With SevenNet-0 (machine-learned potential), we obtain for a neutral Pd vacancy (site 1 of 3) in CrPd3 (Fmmm) (32-atom cell, Pd-rich) an E_f of 1.32 eV. Calculations on a SiTaV(100) slab (P4/nmm, no. 129) (12.3 Å thick film) with MS0 (remark: doubtful: it includes the strain energy of another functional's geometry) yield an E_surf of 2.93 J m-2.